Simulation summary

At the r2SCAN+rVV10 level, the (10-14) surface of SrPb(BO3)2 (space group R-3) shows a semilocal ionisation energy of 6.73 eV and a semilocal electron affinity of 4.14 eV.
According to r2SCAN+rVV10, the (010) GaSbO4 surface (space group Cmmm, orthorhombic) has a semilocal ionisation energy of 8.22 eV and a semilocal electron affinity of 6.67 eV.
At the r2SCAN+rVV10 level, the (100) ZrNF surface (space group P2_1/c, monoclinic) shows a semilocal ionisation energy of 5.84 eV and a semilocal electron affinity of 3.27 eV.
According to r2SCAN+rVV10, the (0001) surface of TlGeCl7 (space group P-3) has a semilocal ionisation energy of 8.32 eV and a semilocal electron affinity of 5.42 eV.
According to r2SCAN+rVV10, the (110) ZnInIO6 surface (space group P4_2nm, tetragonal) has a semilocal ionisation energy of 8.55 eV and a semilocal electron affinity of 7.04 eV.
According to r2SCAN+rVV10, the (001) Be2InF7 surface (space group P2_1, monoclinic) (against: InP) has a semilocal ionisation energy of 10.70 eV and a semilocal electron affinity of 3.88 eV.
At the r2SCAN+rVV10 level, the (0001) KAs4O6Cl surface (space group P6/mmm, hexagonal) shows a semilocal ionisation energy of 6.61 eV and a semilocal electron affinity of 2.74 eV.
According to r2SCAN+rVV10, the (010) monoclinic Cu2SiS3 surface has a semilocal ionisation energy of 5.37 eV and a semilocal electron affinity of 3.72 eV.
According to r2SCAN+rVV10, the (100) ZnSbO2Cl surface (space group P4mm, tetragonal) has a semilocal ionisation energy of 6.87 eV and a semilocal electron affinity of 4.46 eV.
According to r2SCAN+rVV10, the (0001) SrHgP2S6 surface (space group P312, trigonal) has a semilocal ionisation energy of 6.71 eV and a semilocal electron affinity of 4.93 eV.
According to r2SCAN+rVV10, the (100) LiGaSnO4 surface (space group P4_122, tetragonal) has a semilocal ionisation energy of 6.39 eV and a semilocal electron affinity of 3.36 eV.
According to r2SCAN+rVV10, the (11-20) LiBiCr2O8 surface (space group R3, rhombohedral) has a semilocal ionisation energy of 7.47 eV and a semilocal electron affinity of 5.19 eV.
According to DFT-r2SCAN, the (0001) Lu2MgSe4 surface (space group R-3m, rhombohedral) has a semilocal ionisation energy of 6.87 eV and a semilocal electron affinity of 4.36 eV.
At the r2SCAN+rVV10 level, the (10-10) YInF6 surface (space group P-6, hexagonal) (against: GaAs) shows a semilocal ionisation energy of 9.97 eV and a semilocal electron affinity of 4.26 eV.
According to r2SCAN+rVV10, the (0001) CsAsO3 surface (space group R-3, rhombohedral) has a semilocal ionisation energy of 3.21 eV and a semilocal electron affinity of -0.06 eV.
At the r2SCAN+rVV10 level, the (100) kesterite Cu2ZnGeS4 surface shows a semilocal ionisation energy of 5.96 eV and a semilocal electron affinity of 4.72 eV.
At the r2SCAN+rVV10 level, the (010) TlCuHfSe3 surface (space group Cmcm, orthorhombic) shows a semilocal ionisation energy of 3.98 eV and a semilocal electron affinity of 3.28 eV.
At the r2SCAN+rVV10 level, the (01-12) CuScSe2 surface (space group P3m1, trigonal) shows a semilocal ionisation energy of 4.98 eV and a semilocal electron affinity of 4.15 eV.
At the DFT-r2SCAN level, the (010) NbO2Br surface (space group Ama2, orthorhombic) shows a semilocal ionisation energy of 7.44 eV and a semilocal electron affinity of 5.43 eV.
At the r2SCAN+rVV10 level, the (110) surface of Ga2I3 (space group P21/c) (against: Si) shows a semilocal ionisation energy of 5.95 eV and a semilocal electron affinity of 3.43 eV.
At the r2SCAN+rVV10 level, the (010) WMoO6 surface (space group Pmn2_1, orthorhombic) shows a semilocal ionisation energy of 8.52 eV and a semilocal electron affinity of 6.79 eV.
At the r2SCAN+rVV10 level, the (111) vacancy-ordered double perovskite Cs2ZrBr6 surface (space group Fm-3m, cubic) (against: CdTe) shows a semilocal ionisation energy of 6.50 eV and a semilocal electron affinity of 3.42 eV.
According to r2SCAN+rVV10, the (001) KNaO surface (space group P4/nmm, tetragonal) has a semilocal ionisation energy of 2.08 eV and a semilocal electron affinity of -1.32 eV.
At the DFT-r2SCAN level, the (100) TlAlS2 surface (space group C2/c, monoclinic) shows a semilocal ionisation energy of 6.34 eV and a semilocal electron affinity of 3.84 eV.
According to r2SCAN+rVV10, the (100) AgGaSnS4 surface (space group I-4, tetragonal) has a semilocal ionisation energy of 6.97 eV and a semilocal electron affinity of 5.18 eV.
At the r2SCAN+rVV10 level, the (100) PbHfO4 surface (space group Cmmm, orthorhombic) shows a semilocal ionisation energy of 7.72 eV and a semilocal electron affinity of 6.21 eV.
At the r2SCAN+rVV10 level, the (0001) surface of Li4B3N3Te2 (space group P321) shows a semilocal ionisation energy of 4.12 eV and a semilocal electron affinity of 1.18 eV.
According to r2SCAN+rVV10, the (1-10) V2Mo2O11 surface (space group P-1, triclinic) has a semilocal ionisation energy of 8.11 eV and a semilocal electron affinity of 6.46 eV.
At the r2SCAN+rVV10 level, the (100) MoSI surface (space group F-43m, cubic) shows a semilocal ionisation energy of 5.17 eV and a semilocal electron affinity of 3.91 eV.
According to r2SCAN+rVV10, the (010) surface of Tl2AgPS4 (space group C222) has a semilocal ionisation energy of 4.32 eV and a semilocal electron affinity of 2.77 eV.
According to r2SCAN+rVV10, the (101) surface of LiSrBi (space group Pnma) has a semilocal ionisation energy of 2.95 eV and a semilocal electron affinity of 2.15 eV.
According to r2SCAN+rVV10, the (001) TlPb2BrCl6 surface (space group P2_1/m, monoclinic) has a semilocal ionisation energy of 7.57 eV and a semilocal electron affinity of 5.87 eV.